Calculated properties

Crystal; Space group; Case; Functional; Remark; Result
ruthenium diselenide; Pnnm; -; DFT-PBEsol; -; calculated smallest direct gap 1.059 eV
Ba2NbTiO6; P4/mmm; neutral Ba vacancy, 30-atom cell, from the pure elements; vdW-DF-cx; doubtful: it includes the strain energy of another functional's geometry; formation energy 5.01 eV
ZrMoN2; P-6m2; -; PET-MAD-S 1.6 (machine-learned potential); without LO-TO splitting; highest zone-center phonon 601 cm-1
TiPtPd2Si4; Pm; neutral silicon on the platinum site, 32-atom cell, μi = μi(pure element); PET-MAD-S 1.6 (machine-learned potential); -; formation energy 2.10 eV